Relaxed structures from a DFT study of the reaction Ga(CH3)3(g) → Ga(CH3)2* + CH3* (dissociative adsorption; Ga(CH3)2 goes to the N atom and CH3 to the Ga atom) at two bonded surface atoms (bare Ga and bare N) on clean Al0.5Ga0.5N(10-10)

They can include metastable forms and reference structures, such as a clean host or a free molecule. Learned potentials proposed many of the starting structures, and made any amorphous part.

A slab (Al23C3Ga26H25N48), relaxed in r2SCAN+rVV10 with the first 48 atoms held:
125
Lattice="12.5614 0 0 0 10.1469 0 0 0 25" pbc="T T F"
H 0 4.567 6
H 3.14 4.571 6.01
H 6.281 4.567 6
H 9.421 4.567 6
H 0 9.644 6.01
H 3.14 9.641 6
H 6.281 9.644 6.01
H 9.421 9.644 6.01
H 0 2.247 6.54
H 3.14 2.247 6.54
H 6.281 2.247 6.54
H 9.421 2.247 6.54
H 0 7.321 6.54
H 3.14 7.321 6.54
H 6.281 7.321 6.54
H 9.421 7.321 6.54
Ga 0 0 7.497
Al 3.14 0 7.497
Ga 6.281 0 7.497
Ga 9.421 0 7.497
N 0 1.924 7.497
N 3.14 1.924 7.497
N 6.281 1.924 7.497
N 9.421 1.924 7.497
Al 0 5.073 7.497
Ga 3.14 5.073 7.497
Al 6.281 5.073 7.497
Al 9.421 5.073 7.497
N 0 6.997 7.497
N 3.14 6.997 7.497
N 6.281 6.997 7.497
N 9.421 6.997 7.497
Ga 1.57 2.537 8.403
Al 4.71 2.537 8.403
Ga 7.851 2.537 8.403
Al 10.991 2.537 8.403
N 1.57 4.461 8.403
N 4.71 4.461 8.403
N 7.851 4.461 8.403
N 10.991 4.461 8.403
Al 1.57 7.61 8.403
Ga 4.71 7.61 8.403
Al 7.851 7.61 8.403
Ga 10.991 7.61 8.403
N 1.57 9.534 8.403
N 4.71 9.534 8.403
N 7.851 9.534 8.403
N 10.991 9.534 8.403
N 1.613 1.91 10.237
N 4.671 1.885 10.168
N 7.851 1.896 10.222
N 11.001 1.909 10.17
Al 4.7 5.042 10.194
Al 1.596 5.051 10.21
Al 7.843 5.056 10.196
Ga 11.002 5.063 10.237
N 4.676 6.93 10.208
N 1.569 6.973 10.187
N 7.864 6.964 10.182
Ga 1.581 10.097 10.249
Al 4.704 10.107 10.207
Ga 7.844 10.09 10.247
N 10.985 7.017 10.262
Ga 10.992 10.087 10.252
Ga 0.012 2.549 11.084
Al 3.156 2.54 11.07
Ga 6.26 2.53 11.07
Ga 9.432 2.552 11.089
N 3.164 4.435 11.123
N 0.057 4.474 11.122
N 6.266 4.483 11.089
N 9.383 4.479 11.11
Al 0.009 7.594 11.085
Al 3.147 7.593 11.07
Ga 6.251 7.617 11.123
Al 9.392 7.582 11.112
N 3.187 9.471 11.094
N 6.228 9.554 11.143
N 0.01 9.481 11.195
N 9.415 9.457 11.152
N 3.174 1.913 12.9
Al 6.319 5.074 12.893
N 3.156 6.949 12.857
N 12.551 6.963 12.917
N 6.263 1.822 12.96
N 9.459 1.868 12.971
N 12.549 1.855 12.975
Ga 9.434 5.034 13.039
Al 3.141 5.076 12.957
N 6.239 6.942 12.98
N 9.354 6.981 12.967
Al 6.254 10.046 13.028
Al 0.01 10.105 13.036
Ga 3.198 10.08 13.021
Ga 0.014 5.035 13.061
Ga 9.385 10.064 13.065
Ga 7.854 2.627 13.577
Al 11.003 2.617 13.603
Ga 1.579 2.671 13.59
Ga 4.733 2.681 13.609
Ga 1.589 7.754 13.561
Ga 10.969 7.76 13.6
Al 7.781 7.673 13.716
N 7.795 4.416 13.75
N 11 4.366 13.838
N 1.651 4.464 13.833
N 4.766 4.537 13.825
Al 4.65 7.637 13.796
N 4.745 9.429 13.808
N 7.791 9.446 13.809
N 1.566 9.547 13.819
N 11.026 9.548 13.858
H 7.718 6.047 15.217
H 3.573 8.089 15.531
Ga 5.214 5.423 15.616
H 2.862 6.476 15.721
H 6.756 7.555 15.746
C 3.805 7.033 15.752
C 6.939 6.475 15.867
H 3.602 3.857 16.808
H 4.105 7.122 16.804
H 5.251 3.215 16.899
H 7.33 6.368 16.883
C 4.649 4.126 16.971
H 4.751 4.502 17.991
